[HSE] hexagonal La2O3 (space group P-3m1), N on O's site next to a vacancy of O, charge 0, spin 1/2, on the O site with 6 La at a mean 2.73 Å and the O site with 4 La at a mean 2.39 Å, about Cs symmetry, nucleus: La with 7 O at 2.35 to 2.75 Å, 3.82 Å from the atom with the most spin, mean of 2 alike (remark: the isotropic part lacks core polarization): isotropic HFCC for lanthanum-139 = 11.3 MHz, anisotropic HF constant b of ¹³⁹La (defined by A∥ = a + 2b) = 0.18 MHz